An Au interstitial defect in monoclinic HfO₂ (#14) (charge +2, spin 1/2, about Ci symmetry, nucleus: Hf with 7 O at 2.02 to 2.32 Å, 3.32 Å from the atom with the most spin, mean of 2 alike) was studied in DD-PBE0 on HSE06 geometries (remark: hardly checked against measurements for such a metal; this charge is never the stable one; the isotropic part lacks core polarization), where its ¹⁷⁷Hf isotropic hyperfine parameter a_iso equals -3.28 MHz and its ¹⁷⁷Hf dipolar HFC A_dip (A∥ = A_iso + 2A_dip) equals -0.10 MHz.